Calculations on CaUF6 (space group #38) with r²SCAN+U (remark: the magnetic order is undecided) yield a largest site-resolved magnetic moment of 1.65 μ_B, a magnetization of 0.23 T and an energy advantage of parallel spin alignment over the best alternative arrangement of 0.0 meV per magnetic atom.
Calculations on LaTcAsO (space group #129) with r2SCAN (remark: the magnetic order is undecided) yield a largest site-resolved magnetic moment of 0.74 μ_B, a magnetization of 0.12 T, a Fermi-level spin polarization magnitude of 11 % and an energy advantage of parallel spin alignment over the best alternative arrangement of 0.1 meV per magnetic atom.
Calculations on LiRh (space group #187) with r2SCAN (remark: the magnetic order is undecided) yield a largest site-resolved magnetic moment of 0.36 μ_B, a magnetization of 0.00 T, a Fermi-level spin polarization magnitude of 0.0 % and an energy advantage of parallel spin alignment over the best alternative arrangement of -3 meV per magnetic atom.
Calculations on CoGeF6 (space group #148) with r²SCAN+U yield a largest site-resolved magnetic moment of 2.67 μ_B, a magnetization of 0.00 T and an energy advantage of parallel spin alignment over the best alternative arrangement of -1 meV per magnetic atom.